Simulation summary

r²SCAN with spin–orbit coupling run on Ca₂MgBiSb (Cmc2₁) (remark: The undoped crystal's own electrons and holes change the coefficient by 10 μV/K or more up to 10¹⁹ per cm³ at 600 K and up to 10¹⁹ at 900 K, and the second set's often at heavier doping and lower temperature too. Those values hang on the gap, and on giving electrons and holes the same relaxation time. r2SCAN usually makes a gap too narrow. HSE06 gives these bands a gap of 0.35 eV) finished: S_c (undoped, 300 K) = 405 μV K⁻¹, S_c (undoped, 600 K) = 231 μV K⁻¹, S_c (undoped, 900 K) = 169 μV K⁻¹
r²SCAN with spin–orbit coupling run on CuScTe₂ (R3m) (remark: The undoped crystal's own electrons and holes change the coefficient by 10 μV/K or more up to 10¹⁹ per cm³ at 300 K, up to 10²⁰ at 600 K and up to 10²⁰ at 900 K, and the second set's often at heavier doping and lower temperature too. Those values, of which some even have their sign reversed, hang on the overlap, and on giving electrons and holes the same relaxation time. r2SCAN can close a real gap. HSE06 gives these bands a gap of 0.40 eV) finished: undoped thermopower at 300 K with ∇T along a = -33 μV K⁻¹, undoped thermopower at 600 K with ∇T along a = -36 μV K⁻¹, undoped thermopower at 900 K with ∇T along a = -38 μV K⁻¹, S_c (undoped, 300 K) = 34 μV K⁻¹, S_c (undoped, 600 K) = 66 μV K⁻¹, S_c (undoped, 900 K) = 76 μV K⁻¹
r²SCAN with spin–orbit coupling run on AgMg₂GaTe₄ (I4̄2m) finished: undoped Seebeck coefficient at 900 K = -378 μV K⁻¹
r²SCAN with spin–orbit coupling run on NaCl-type SnTe (remark: The undoped crystal's own electrons and holes change the coefficient by 10 μV/K or more up to 10¹⁸ per cm³ at 300 K, up to 10¹⁹ at 600 K and up to 10²⁰ at 900 K, and the second set's often at heavier doping and lower temperature too. Those values hang on the gap, and on giving electrons and holes the same relaxation time. r2SCAN usually makes a gap too narrow. HSE06 gives these bands a gap of 0.06 eV) finished: undoped Seebeck coefficient at 300 K = 137 μV K⁻¹, undoped Seebeck coefficient at 600 K = 75 μV K⁻¹, undoped Seebeck coefficient at 900 K = 57 μV K⁻¹